Simulation summary

| compound | symmetry | system | theory | remark | result |
|---|---|---|---|---|---|
| ordered CdSn0.5Ge0.5As2 | No. 42 | - | LDA | - | total energy with respect to the I-4-ordered phase 40.36 meV atom⁻¹ |
| CdZnSiTe4 | Aem2 | - | PBE | doubtful: it includes the strain energy of another functional's geometry | total energy with respect to the I-4-ordered phase 1.546 meV atom⁻¹ |
| Al2ZnSe4 | No. 42 | - | r2SCAN | doubtful: it includes the strain energy of another functional's geometry | total energy with respect to the I-4-ordered phase 9.238 meV atom⁻¹ |
| Ga2HgS4 | No. 42 | - | PBEsol | - | total energy with respect to the I-4-ordered phase 12.41 meV atom⁻¹ |
| Ga2CuLiS4 | No. 39 | - | PBE+D3(BJ) | doubtful: it includes the strain energy of another functional's geometry | total energy with respect to the I-4-ordered phase 43.61 meV atom⁻¹ |
| ordered Ba0.5Sr0.5Zr0.5Ti0.5O3 | No. 85 | - | B3LYP | doubtful: it includes the strain energy of another functional's geometry | total energy with respect to the I-4-ordered phase -4.169 meV atom⁻¹ |
| In2CuAgSe4 | No. 40 | - | PBE | - | total energy with respect to the I-4-ordered phase 36.62 meV atom⁻¹ |
| ZnIn2S4 | Aem2 | - | PBEsol | - | total energy with respect to the I-4-ordered phase 11.04 meV atom⁻¹ |
| ScInAl2N4 | Aem2 | - | PBEsol | - | total energy with respect to the I-4-ordered phase 3.757 meV atom⁻¹; reciprocal of the direction-averaged inverse hole effective mass 1.205 m_e |
| ZnIn2Se4 | Fmm2 | - | PET-OMAD-S+D3(BJ) (machine-learned potential) | - | total energy with respect to the I-4-ordered phase 4.368 meV atom⁻¹ |
| Ga2ZnTe4 | No. 40 | - | r²SCAN+D3(BJ) | doubtful: it includes the strain energy of another functional's geometry | total energy with respect to the I-4-ordered phase 15.22 meV atom⁻¹ |
| CdIn2S4 | Fmm2 | - | TPSS | doubtful: it includes the strain energy of another functional's geometry | total energy with respect to the I-4-ordered phase 3.035 meV atom⁻¹ |
| CdGa2Se4 | P1 | - | PBE | doubtful: it includes the strain energy of another functional's geometry | total energy with respect to the I-4-ordered phase 30.82 meV atom⁻¹ |
| ordered In0.5Ga0.25Al0.25N | No. 39 | - | r2SCAN | - | total energy with respect to the I-4-ordered phase 9.236 meV atom⁻¹ |
| Mg2SnSiN4 | I-42m | - | SCAN | doubtful: it includes the strain energy of another functional's geometry | total energy with respect to the I-4-ordered phase 24.55 meV atom⁻¹ |
| ZnAg2SiSe4 | No. 5 | atomic ordering with C2 symmetry | PBE | - | total energy with respect to the I-4-ordered phase 81.02 meV atom⁻¹ |